Calculated properties

formula & case & theory & remark & dissociation energy at 0 K [eV] \\
\hline
gas-phase dissociation SnMe(OH)⁻ → SnMe + OH⁻ & - & ωB97M-V//ωB97X-D3(BJ) & not checked against measurements & 2.80 \\
the gas-phase dissociation SiH3(Me-amd)⁺ (rearranged) → SiH2(Me-amd)⁺ + H & Me-amd: N,N'-dimethylacetamidinato & ωB97M-V//ωB97X-D3(BJ) & not checked against measurements & 0.92 \\
gas-phase dissociation Hf(OiPr)2⁺ → Hf(OiPr) + OiPr⁺ (rearranged) & - & ωB97M-V//ωB97X-D3(BJ) & not checked against measurements & 4.67 \\
the gas-phase dissociation BiBr3⁺ → BiBr2⁺ + Br & - & ωB97M-V//ωB97X-D3(BJ) & not checked against measurements & 0.86 \\
gas-phase dissociation LaCl2(NHMe)⁺ → LaCl(NHMe) + Cl⁺ & - & ωB97M-V//ωB97X-D3(BJ) & not checked against measurements & 10.49 \\
gas-phase dissociation MoCp2(NH2)2⁻ → MoCp2(NH2)⁻ + NH2 & - & ωB97M-V//ωB97X-D3(BJ) & not checked against measurements; a ground state's spin is unsure & 1.97 \\
gas-phase dissociation (COF)2⁺ → FCO⁺ + FCO & parent molecule: oxalyl fluoride & ωB97M-V//ωB97X-D3(BJ) & not checked against measurements & 0.99 \\
gas-phase dissociation InEt3⁺ → InEt2 + C2H5⁺ & - & ωB97M-V//ωB97X-D3(BJ) & not checked against measurements & 3.03 \\